1. monoclinic Zn<sub>2</sub>Ga<sub>4</sub>Se<sub>5</sub>S<sub>3</sub> (Pm): rev-vdW-DF2 energy of formation -0.6 eV/atom
2. Sn2Ge5Se5Te2 (Imm2): vdW-DF-C09 (remark: doubtful: it includes the strain energy of another functional's geometry) energy of formation -0.3 eV/atom
3. Sc8Ag4LiMg2Cu (Imm2): PBEsol energy of formation -0.2 eV/atom
4. monoclinic Ba<sub>8</sub>Au<sub>2</sub>P (C2/m): r2SCAN+D3(BJ)-ATM (remark: doubtful: it includes the strain energy of another functional's geometry) energy of formation -0.5 eV/atom
5. hexagonal Mg<sub>3</sub>Y<sub>3</sub>AgZn<sub>2</sub> (P-62m): PBEsol energy of formation -0.3 eV/atom
6. rhombohedral MgY<sub>4</sub>Zn<sub>2</sub>Al (R-3m): r2SCAN+D3(BJ)-ATM energy of formation -0.3 eV/atom
7. orthorhombic CsK<sub>2</sub>Li<sub>3</sub>Se<sub>3</sub>O<sub>12</sub> (Imm2): r2SCAN+D3(BJ)-ATM energy of formation -1.5 eV/atom
8. tetragonal Fe<sub>2</sub>Co<sub>3</sub>Pt<sub>5</sub> (P4/mmm): r2SCAN energy of formation -0.2 eV/atom
9. CsTlCl2 (R3m): r2SCAN energy of formation -1.7 eV/atom
10. monoclinic SrCaCo<sub>4</sub>Ga<sub>3</sub>B (C2): PBEsol energy of formation -0.2 eV/atom
11. LuPdPb (P-62m): HSE06 energy of formation -0.9 eV/atom
12. rhombohedral ScHf<sub>2</sub>Zr<sub>4</sub> (R-3m): PBEsol energy of formation 0.0 eV/atom
13. tetragonal MgHfIr<sub>2</sub> (P4/mmm): LDA (remark: doubtful: it includes the strain energy of another functional's geometry) energy of formation -0.8 eV/atom
14. La2Cu2AsP (C2/m): BEEF-vdW (remark: doubtful: it includes the strain energy of another functional's geometry) energy of formation -0.9 eV/atom
15. orthorhombic Pd<sub>4</sub>Ag<sub>3</sub>AuZn<sub>2</sub> (Amm2): r2SCAN energy of formation -0.3 eV/atom
16. orthorhombic Ta<sub>3</sub>NbPt<sub>8</sub> (Immm): HSE06 (remark: doubtful: it includes the strain energy of another functional's geometry) energy of formation -0.9 eV/atom